DFT results

At the LDA level, KGaSe2 in C2/c (remark: doubtful: it relaxed to a cell whose proportions differ from the given one's by over 8%) shows a directionally averaged hole effective mass (harmonic mean) of 0.642 m0.